* Hf2 N3 Ta2 (space group R3̄m), nonmagnetic calculation: r²SCAN volume 12.3 Å³ per atom
* Ca2 Ir1 O6 Pb1 (space group R3): r²SCAN (remark: the magnetic order is undecided) net magnetic moment 0.00 μB per atom
* zinc-blende MnSe (space group F-43m): HSE formation energy -1.07 eV per atom [experimental value: MnSe (cubic, Fm-3m): formation enthalpy -149 kJ/mol (298 K)]
* Al3 Fe1 (space group P4₂/mnm), compare: mixture: GGA-PBEsol volume in PBEsol 15.24 Å³ per atom, formation energy in PBEsol -0.323 eV per atom [experimental value: Al3 Fe1 (C2/m): formation enthalpy -112 kJ/mol]
* As3 Mn4 Tl1 (space group P4/mmm): r²SCAN formation energy -0.36 eV per atom
* CaMnNi4As4 (space group I-4m2): r2SCAN+rVV10 density 6.31 g/cm³, energy above competing phases 128 meV/atom, cohesive energy 4.19 eV/atom, states at Fermi level 0.59 per eV per atom
* Li1 O5 V2 (space group Pm): r²SCAN largest atomic moment 0.50 μB, magnetisation 0.00 T, lead of parallel spins over the best other order -40 meV per magnetic atom
* Ge3 La1 Y1 (space group C222₁): r²SCAN density 6.06 g/cm³, energy above competing phases 31 meV/atom, cohesive energy 4.77 eV/atom, states at Fermi level 0.25 per eV per atom